DFT results

## 0°-aligned WSe₂/WSe₂ bilayer (bottom layer AbA, top layer BcB), biaxial strain of -4%, stacking sequence read from the bottom up, capital letters denote anions
rev-vdW-DF2 results
remark: not checked against measurements
VB edge position relative to E_vac on the upper side: -5.184 eV
CBM energy referenced to the top-surface vacuum level: -4.003 eV

## 5L-MoS₂ in the AbA/BaB/AcA/CbC/BcB stacking configuration, sites labeled bottom to top, uppercase for anions and lowercase for cations
rev-vdW-DF2 with spin-orbit coupling results
remark: not checked against measurements
VB edge position at Γ relative to E_vac on the upper side: -5.575 eV
layer-projected weight of the valence band maximum (VBM) on layer 1 from the bottom: 1 %
layer-projected weight of the valence band maximum (VBM) on layer 2 from the bottom: 10 %
layer-projected weight of the valence band maximum (VBM) on layer 3 from the bottom: 34 %
layer-projected weight of the valence band maximum (VBM) on layer 4 from the bottom: 43 %
layer-projected weight of the valence band maximum (VBM) on layer 5 from the bottom: 11 %

## a 5-layer stack of WS2 in AbA CaC AbA BaB AbA stacking, sites lettered from the bottom, anions in capitals
HSE06 on r²SCAN+rVV10 geometries results
remark: not checked against measurements
VB edge position at Γ relative to E_vac on the upper side: -5.542 eV
layer-projected weight of the valence band maximum (VBM) on layer 1 from the bottom: 5 %
layer-projected weight of the valence band maximum (VBM) on layer 2 from the bottom: 23 %
layer-projected weight of the valence band maximum (VBM) on layer 3 from the bottom: 38 %
layer-projected weight of the valence band maximum (VBM) on layer 4 from the bottom: 28 %
layer-projected weight of the valence band maximum (VBM) on layer 5 from the bottom: 6 %

## 5-layer stack of BN in Ab Ba Ac Cb Bc stacking, sites labeled bottom to top, uppercase for anions and lowercase for cations
optB86b-vdW results
remark: not checked against measurements
VB edge position relative to E_vac on the upper side: -5.715 eV
CBM energy referenced to the top-surface vacuum level: -1.700 eV